Formula, Theory, Computed direct band gap [eV]
2H-BaNiO3, r2SCAN50, 6.193